Simulation summary

amorphous SiO2 with 4.1 OH per nm², reaction O-[C6H15Si]* + MoO2Cl2 → O-MoOCl2(O[C6H15Si])* at a full inhibitor layer of butyl(dimethylamino)dimethylsilane (bound by SiMe2(nBu)(NMe2) + H* → SiC6H15* + C2H7N; 2.1 per nm²), less one molecule per cell,, 1.45 nm² cell, gas at 10 Pa | transition-state theory on optB88-vdW//r²SCAN+rVV10 (remark: not checked against measurements; an unconfirmed saddle; one patch of a glass that a learned potential made; the slab has a lower form; with estimated vibrations) | log10 k_fwd (k_fwd in s⁻¹, adsorbed reactant) at 400 °C: 1.4